With r2SCAN with HSE06 band edges, we obtain for interstitial Al (Al_i) in ordered Ga0.25Al0.75N in Pmn2_1 (in the growth environment that most promotes this defect) (remark: further charges may be stable) an energy of defect formation with the Fermi level at the gap centre of 7.27 eV.

Calculations on Li migration by the interstitial mechanism in LaAlO3 in R-3c (rhombohedral, charge +1) with r2SCAN meta-GGA yield a 3D migration barrier of 0.66 eV.

Calculations on K on Na's site in K3Na2SnP3 in Cmce (site 8d at 0.24 0 0) with r2SCAN+rVV10 with HSE06 band edges yield an emission FWHM at 300 K for electron capture in charge state +1 of 0.35 eV.

With r2SCAN+rVV10, we obtain for Ca4MgN in Cmcm an E_exf per unit area of 60.0 meV/Å², an exfoliation energy E_exf of 182 meV atom⁻¹, an interlayer binding energy for an energetically more favourable stacking of 64.6 meV/Å², a monolayer DOS at EF of 0.47 per eV per atom and a work function W of the 2D sheet of 3.01 eV.